{"formula": "zinc-blende gallium monoarsenide", "case": "Te replacing As paired with a vacancy on the Ga sublattice, charge 0, spin 1, about C3v symmetry, nucleus: As with 4 Ga at 2.45 to 2.47 Å, 4.11 Å from the atom with the most spin, mean of 3 alike", "xc": "DD-PBE0 on HSE06 geometries", "remark": "the ground state is unsure; probably depends on the cell's size; the isotropic part lacks core polarization", "isotropic ⁷⁵As hyperfine coupling a [MHz]": 3.21, "axial ⁷⁵As hyperfine coupling b (A∥ = a + 2b) [MHz]": 6.17}